First-principles data

At the PBE+D3(BJ) level, ordered W0.5Mo0.5SSe (P-6m2) (-1% [1-100] uniaxial strain) (remark: doubtful) shows a static ε_r of 13.3. At the PBE level, ordered Sc0.5Al0.5N (Cm) (remark: doubtful) shows a hole effective mass (harmonic mean over directions) of 1.479 mₑ. At the r2SCAN level, ordered Mg0.625Zn0.375S0.5Se0.5 (Cm) (lattice fixed to that of Cd5Zn3S4Se4) shows an average nearest-neighbour interatomic distance of 2.498 Å and an avg. NN distance at the Mg site (4 neighbors) of 2.550 Å. At the PBE+U level, NiGd2As2 (P63/mmc) shows a lattice parameter a of 4.127 Å and a unit cell dimension c of 14.59 Å.